| Compound | Space group | Case | Theory | Remark | Density of states within about 0.2 eV of the Fermi energy [states/eV per atom] |
|---|---|---|---|---|---|
| PdAuIn | R-3m | - | MS-B86bl | - | 0.419 |
| LaZr2Ga2 | I4/mmm, no. 139 | (100) surface, 6.4 Å thick | AM05 | - | 1.157 |
| Ir2Ni | - | (001) film, about 12 Å thick ({110} on the underlying cubic axes), with Pd for the outermost Ir | mBEEF | - | 1.194 |
| Ti6Ta2Mo | P-3, no. 147 | (0001) surface, 11.2 Å thick | N12 | doubtful: the cells may differ in a second way, such as a distortion that only some of them made, so their differences needn't come from the stated change | 1.687 |